Compound  Case  Method  Remark  Principal ¹¹B hyperfine value (smallest in size) [MHz]  Principal ¹¹B hyperfine value (middle in size) [MHz]  Principal ¹¹B hyperfine value (largest in size) [MHz]  Core-polarization part of the isotropic ¹¹B hyperfine coupling [MHz]
zinc-blende BN  O incorporated on the N sublattice neighboring the N vacancy (ON–VN), charge +1, spin 1/2, about Cs symmetry, nucleus: B with 3 N at 1.54 to 1.61 Å and 1 B at 1.93 Å, 1.93 Å from the atom with the most spin  DFT-HSE06  this charge is never the stable one; in a test radical the isotropic part was over 25% off the all-electron value  74.7  78.0  121  -16.0
GaAs  B incorporated on the Ga sublattice neighboring antisite Ga on the As sublattice (BGa–GaAs), charge +1, spin 1/2, about Cs symmetry, nucleus: B with 1 Ga at 2.09 Å and 3 As at 2.14 to 2.16 Å, part of the defect, 2.09 Å from the atom with the most spin  DFT-HSE06  probably depends on the cell's size; in a test radical the isotropic part was over 25% off the all-electron value  -11.7  -12.1  -13.0  0.89